Calculated properties

crystal, system, method, interatomic distance r(Si-N) for the bond to the departing group [Å], d(Si–F) of the new bond [Å], angle between the newly formed bond and the leaving-group bond [deg]
second intermediate in the aqueous cleavage of the Si-N bond of Si(NH2)3-NHSiH3 (a cluster model of silicon nitride) by HF2⁻ with NH4⁺, "3 further explicit waters, etchant at 1 mol/L, its parts already together, associative path; at this point: adduct", B3LYP-D4/C-PCM, 1.857, 1.706, 89